Sr4PtAg in P4/mmm, no. 123, V_{Sr}^×, supercell size: 24 atoms | DFT-HSE06 | electronic DOS in a window of about ±0.4 eV centered on the Fermi energy 0.428 states/eV per atom
enargite-type Cu3SbS4, In_{Sb}, 1 out of 4 | DFT-HSE06 | substitutional energy -0.1 eV
BaNbRhO6 in P312, no. 149, (11-20) facet, 10.5 Å thick | DFT-PBEsol (remark: doubtful: the cells may be in different spin or electronic states, so their differences needn't come from the stated change) | E_vac − E_CBM 5.8 eV
Pt2Ag3 in R-3m | DFT-HSE06 | electronic DOS in a window of about ±0.2 eV centered on the Fermi energy 0.313 states/eV per atom
SrNiIn4 in Cmcm, (110) surface, 4.3 Å film | r2SCAN+rVV10 | E_surf 1.0 J/m2
Ti2AlC in R3m, neutral Al vacancy, 64-atom cell, from the pure elements | PET-OMAD-S (machine-learned potential) | E_f 2.3 eV
EuRh2Ge2 in I4/mmm, no. 139, (100) facet, 6.2 Å thick | DFT-PBEsol | E_surf 1.6 J/m2
tungsten diphosphide in Cmc21, no. 36 | GAM | electronic DOS in a window of about ±0.2 eV centered on the Fermi energy 0.188 states/eV per atom
CaBiO3 in P21/c, no. 14, (010) facet, 6.0 Å thick | TM | E_vac − E_CBM 4.2 eV
CaCoSi in P4/nmm, no. 129, Mn_{Co}, 1 out of 8 | DFT-HSE06 | electronic DOS in a window of about ±0.4 eV centered on the Fermi energy 0.391 states/eV per atom
Sc6RuBi2 in P-62m, no. 189, H_{i}^×, supercell size: 27 atoms | DFT-HSE06 | electronic DOS in a window of about ±0.4 eV centered on the Fermi energy 0.599 states/eV per atom
Ag4Zn4Al3GaTe12 in P1 | r2SCAN+D4+SOC | m_h* (harmonic average over directions) 0.228 mₑ
Ta3W2Mo3 in Immm, (010) surface, 6.7 Å film | r2SCAN+SOC | work function φ 4.8 eV
Mg2CoWO6 in R3, no. 146, Ag_{Mg} (site 1 of 2), 1 out of 8 | PBEsol+SOC | M_tot per cell 12.97 Bohr magnetons | highest spin moment of any atom 2.698 Bohr magnetons | maximum magnitude of the site-projected orbital moment 0.221 Bohr magnetons
Sc2Zr2BiAs in I4mm | r2SCAN+SOC | electronic DOS in a window of about ±0.4 eV centered on the Fermi energy 0.831 states/eV per atom
Pd5Zn4Al in P4/mmm, no. 123, (110) facet, 4.4 Å thick | HSE12s | calculated energy gap 0.0 eV